compound  space group  theory  result
CaClCsI2  P4/mmm  r2SCAN+rVV10  number of electrons in occupied 5p states per Cs atom 6.0; centroid of the occupied Cs 5p PDOS (E_VBM = 0) -7.17 eV; number of electrons in occupied 5p states per I atom 5.7; centroid of the occupied I 5p PDOS (E_VBM = 0) -1.00 eV; number of electrons in occupied 3p states per Cl atom 5.8; centroid of the occupied Cl 3p PDOS (E_VBM = 0) -1.97 eV
NiRh2Ir  C2/m  r²SCAN  Fermi-level density of states g(E_F) in the presence of SOC 1.00 per eV per atom; binding energy per atom relative to free atoms (SOC included) 5.36 eV per atom